First-principles data

manganese indium aluminum sulfide (MnInAlS<sub>4</sub>) (I-4) by hybrid DFT (HSE06) → calculated VBM–CBM gap 3.28 eV
MnAuTe4 (C2/m) by hybrid DFT (HSE06) → calculated VBM–CBM gap 0.00 eV
C<sub>14</sub>H<sub>12</sub>ClCuN<sub>2</sub>O<sub>4</sub> (C2/c) by hybrid DFT (HSE06) → calculated VBM–CBM gap 2.28 eV
CaMn(SO<sub>4</sub>)<sub>2</sub> (C2/m) by hybrid DFT (HSE06) → calculated VBM–CBM gap 6.19 eV
K2HfIrO6 (Fm-3m) by hybrid DFT (HSE06) → calculated VBM–CBM gap 0.74 eV
CaRuPF (P4/nmm) by hybrid DFT (HSE06) → calculated VBM–CBM gap 0.00 eV
TiCu<sub>4</sub>Zn<sub>5</sub> intermetallic (P4/mmm) by DFT (r2SCAN) → calculated VBM–CBM gap 0.00 eV
europium rhenium hydride (EuReH<sub>9</sub>) (Cmcm) by hybrid DFT (HSE06) → calculated VBM–CBM gap 2.52 eV